DFT results

the TiHfGe(10-10) surface in P-62m (18.2 Å slab) was studied in DFT (PBEsol), where its density of electronic states g(E) within roughly 0.2 eV on either side of the Fermi level equals 0.787 states/eV per atom.